compound, case, functional, remark, "core-level C 1s binding-energy shift (relative to C bonded to 2 H, C and P in gaseous BuPO3H2) [eV]", "initial-state part of the C 1s shift (relative to C bonded to 2 H, C and P in gaseous BuPO3H2) [eV]", "final-state (screening) part of the C 1s shift (relative to C bonded to 2 H, C and P in gaseous BuPO3H2) [eV]"
amorphous SiO2 with 4.1 OH per nm², "C atom (in a molecule with no bond to the surface; bonded to 2 H, C and P) of intact adsorbed BuPO3H2, coverage 0.69 per nm²", r2SCAN ΔSCF on r2SCAN+rVV10 geometries, "not checked against measurements; one small patch, and a learned potential made the glass; the surface is metastable, as it has a lower form", -0.41, 0.33, -0.74